First-principles data

Formula & System & Method & Remark & Result \\
\hline
amorphous SiO2 with 4.1 OH per nm² & C atom (in a molecule with no bond to the surface; bonded to 2 C and N) of intact adsorbed aniline, coverage 0.69 per nm² & PBEsol ΔSCF on r2SCAN+rVV10 geometries & not checked against measurements; one small patch, and a learned potential made the glass; the surface is metastable, as it has a lower form & C 1s XPS chemical shift with respect to aniline in the gas phase (C bonded to N and 2 C) -0.16 eV \\
Ir(111) (clean surface) & C atom (in C3H9Si; bonded to 3 H and Si; one of 3 alike) of the adsorbed product of the step SiHMe3 → SiMe3* + H*, adsorbed at a surface density of 0.98 × 10¹⁴ per cm² & PBEsol ΔSCF on r2SCAN+rVV10 geometries & not checked against measurements; the product may have lower forms & core-level C 1s binding-energy shift (relative to C bonded to 3 H and Si in gaseous SiHMe3, after adding the adsorbate-free surface's work function) -1.45 eV \\